Calculated properties

formula & space group & system & lab value & method & remark & result \\
\hline
SnBaF6 & R-3m, no. 166 & cell parameters taken from BaIrF6 & - & LDA+SOC & - & theoretical direct band gap 5.095 eV \\
PbNiO3 & R-3, no. 148 & - & - & r2SCAN+rVV10 & - & atomic volume 14 Å^3/atom \\
Mg2GeO4 & Imma, no. 74 & at 12 gigapascals & Mg2GeO4 (spinel, Fd-3m): optical gap = 5.1 eV (film, spectroscopic ellipsometry) & rev-vdW-DF2 & - & theoretical bandgap energy 3.4 eV \\
Pd2NbCd & P4/mmm, no. 123 & - & - & BEEF-vdW & - & Debye temperature Θ_D from the average sound velocity 298.4 K \\
V2CaBa2O8 & R-3m, no. 166 & - & - & HSE06 & - & atomic volume 15 Å^3/atom \\
Ca2AlSbO6 & C2/m & - & - & HSE06 & without LO-TO splitting & highest phonon wavenumber at q = 0 (without LO–TO splitting) 816 cm^-1 \\
Sn2ZnMgO6 & Imm2, no. 44 & - & - & HSE06 & - & maximum phonon frequency at Γ (simulation cell) 770.6 cm^-1; enthalpy of mixing ΔH_mix from the Amm2 end members ZnSnO3 and MgSnO3 0.385 meV per atom \\
GaPt5 & Cmmm, no. 65 & - & - & PBEsol & - & atomic volume 15 Å^3/atom \\